Calculated properties

Q: What does PET-OMat-S+D3(BJ) (machine-learned potential) give for AlGa₇P₂As₆ in R3?
A: The lowest ω_opt(Γ) (< 0 if imaginary) is 70.29 cm⁻¹.

Q: What does DFT-r2SCAN give for Ni₂Ta₃Si in Fd-3m (under 10 GPa pressure)?
A: The computed bandgap is 0.00 eV.

Task: estimate the DFT-PBEsol result for SnZrTe₄ in I-4 (remark: doubtful: the gap is so narrow that the bands may be crossed or inverted).
Answer: computed direct gap Eg,dir 0.540 eV

Q: What does DFT-r2SCAN give for InSc₂YN₄ in I-4m2?
A: The me* is 0.34 mₑ.

Q: What does PBE+D3 give for zinc-blende CdSe in F-43m?
A: The Hill-averaged shear modulus GH is 14.08 GPa, the isotropic Young's modulus in the Voigt–Reuss–Hill (VRH) scheme is 38.65 GPa, the elastic stiffness constant C11 is 61.01 GPa, the elastic stiffness constant C12 is 45.61 GPa and the elastic stiffness constant C44 is 21.06 GPa.
Experimentally, CdSe (F-43m) has a Young's modulus of 53 GPa (film, on GaSb (211)B substrate, nanoindentation). Experimentally, CdSe (P63mc) has a shear modulus of 15.3 GPa.

Task: estimate the MACE-MPA-0 (machine-learned potential) result for GaFeCo₂ in Fm-3m.
Answer: Hill-averaged shear modulus GH 95.35 GPa, isotropic Young's modulus in the Voigt–Reuss–Hill (VRH) scheme 248.4 GPa, elastic stiffness constant C11 273.6 GPa, elastic stiffness constant C12 177.7 GPa, elastic stiffness constant C44 150.7 GPa and ν (Hill average) 0.302

Q: What does DFT (LDA) give for TiZrMg₂O₆ in Pmm2 (remark: doubtful)?
A: The directionally averaged hole effective mass (harmonic mean) is 1.369 mₑ.

Task: estimate the DFT-PBE result for Zn₅CdO₆ in P3m1 (biaxial ε∥ = -1%, (0001) plane).
Answer: energy relative to the unstrained structure 1.516 meV atom⁻¹ and average in-plane normal stress (+ tensile, − compressive) -1.883 GPa